Simulation summary

1. CaSc3Ni8 (R3m): r²SCAN CIELAB a* − b* -7.2
2. monoclinic NbFeTe3 (P2_1/m, No. 11): r2SCAN+rVV10 calculated band gap 0.08 eV
3. monoclinic Ti3LiO6(1 1 0) surface (C2/m, No. 12): r²SCAN work function Φ 3.67 eV
4. double perovskite BiLuSr2O6, temperature: 300, mass of: Sr, mass: 138.9: Boltzmann equation in r2SCAN, with Sr's mass set to 138.9 r2SCAN Boltzmann-transport lattice thermal conductivity κ_lat at 300 K, averaged over x, y and z, with the mass of one element artificially changed 3.79 W/(m K), lattice thermal conductivity along the most conductive direction at 300 K (BTE, r2SCAN, atomic mass of one element changed) 3.95 W/(m K), lattice thermal conductivity along the least conductive direction at 300 K (BTE, r2SCAN, one element's atomic mass modified) 3.66 W/(m K), r2SCAN-BTE phonon thermal conductivity anisotropy factor (highest/lowest direction) at 300 K after changing the atomic mass of one element 1.08, r2SCAN BTE isotope-pure κph at T = 300 K, averaged over directions, with one element assigned a different mass 3.80 W/(m K), average phonon linewidth-to-frequency ratio at 300 K from the r2SCAN Boltzmann transport equation with the mass of one element modified 3.11 %
5. monoclinic GaTlSe3 (P2_1/c, No. 14): r2SCAN+rVV10 volume 28.4 Å³ per atom
6. rhombohedral HfCaBr6 (R-3, No. 148): PBE0 calculated band gap 5.03 eV
7. rhombohedral CdCN2 (cadmium cyanamide) (R-3m, No. 166): HSE calculated band gap 3.59 eV
8. α-copper metavanadate (P-1, No. 2): r2SCAN+U+rVV10 modulus of elasticity in shear 50 GPa, elastic modulus 129 GPa
9. orthorhombic CuV2 (Immm, No. 71): r²SCAN modulus of elasticity in shear 66 GPa, elastic modulus 172 GPa
10. tetragonal HfMgN2 (I4_1/amd, No. 141): ensemble Monte Carlo (on r2SCAN's valleys corrected by HSE06) electron ⟨v⟩ over the first 50 nm travelled at F = 300 kV/cm 2.96 10⁷ cm/s, electron drift velocity at 300 kV/cm 2.61 10⁷ cm/s
11. rhombohedral TlSbO3 (R-3, No. 148): G0W0 with the Bethe-Salpeter equation (from r2SCAN) lowest zero-momentum exciton energy EX (G0W0/BSE) 3.89 eV, calculated Eb of the optical-gap exciton 0.43 eV
12. columbite-type tin dioxide: r²SCAN density ρ 7.03 g/cm3, ΔE vs. competing phases 17 meV per atom, cohesive energy of the solid 4.83 eV per atom [expt.: SnO2 (cassiterite, P42/mnm): density = 6.95 g/cm³ (single crystal); SnO2 (tetragonal, P42/mnm): cohesive energy = 1370 kJ/mol (atomization energy at 0 K)]
13. ZrV2O6 (Cm): r²SCAN bulk elastic modulus 170 GPa
14. triclinic In2O5P (P-1, No. 2): r²SCAN bulk elastic modulus 98 GPa
15. trigonal ordered Mg0.125Zn0.875O (P3m1, No. 156), gap: HSE06, wavelength: 532, thickness: 500: r²SCAN calculated Kane energy at the minimum direct band gap 3.21 eV
16. trigonal Sn2K (P-3m1, No. 164): r²SCAN density ρ 4.17 g/cm3, ΔE vs. competing phases 42 meV per atom, cohesive energy of the solid 2.68 eV per atom, DOS at the Fermi level 0.46 per eV per atom
17. orthorhombic WTi (Cmmm, No. 65), wavelength: 555, thickness: 200: GGA-PBEsol minimum plasma frequency over polarization directions 6.89 eV, ωp,mid/ωp,max (principal values) 0.97, reflectance (555 nm) 53 %, plasmonic FOM (−Re ε/Im ε) at 555 nm 0.07, CIE L* 79, colour coordinate a* 4
18. Ca3CdTe4 (P-43m): r2SCAN+rVV10 dh 0.0 pC/N, maximum shear-mode piezoelectric charge coefficient 32.32 pC/N, maximum thickness-shear mode (TSM) coupling k² 9.8 %
19. orthorhombic ZnSb (Pbca), (001) surface: r²SCAN γ_surf 0.37 J/m^2
20. rhombohedral BiSbTe2S (R3m, No. 160): r2SCAN+rVV10 bulk elastic modulus 31 GPa
21. orthorhombic Ni2VP3 (Pmc2_1, No. 26): r2SCAN, for the best-conducting or the mean polarisation (remark: above a zero of ε1 at 1.30 eV that is too damped to count) ħω_p of the lowest plasmon (most conductive polarisation or polarisation average) 21.93 eV
22. orthorhombic Zn2MgSe3 (Imm2, No. 44): r²SCAN density ρ 4.54 g/cm3, ΔE vs. competing phases 13 meV per atom, cohesive energy of the solid 3.08 eV per atom
23. cubic Hf3N4 (I-43d): HSE smallest HSE06 direct gap between the first and second conduction bands near the band edge (up to 5 eV) 0.00 eV
24. orthorhombic In4Ba5Te4S7 (Imm2, No. 44): r²SCAN net magnetization 0.00 μ_B/atom